The reaction B-O-H* + TiCl4 → B-O-TiCl3* + HCl (next cycle's ligand exchange; following O-H* + BCl3 → O-BCl2* + HCl and then O-BCl2* + H2O → O-BCl(OH)* + HCl and then O-BCl(OH)* + H2O → O-B(OH)2* + HCl; the grafted B is bonded to one O of the surface) on α-cristobalite SiO<sub>2</sub>(101) surface with 4.9 single silanol groups/nm² (calculated in a cell of 1.63 square nanometers) was studied in r²SCAN+rVV10, where its calculated gap between the highest occupied and lowest unoccupied levels of the unreacted thin slab (surface states included) equals 6.63 eV, its calculated electronic gap of the thin slab model with its surface states in the TS structure equals 3.32 eV and its calculated final-state band gap E<sub>g</sub> of the thin slab (with surface states, without any gas-phase product) equals 3.54 eV.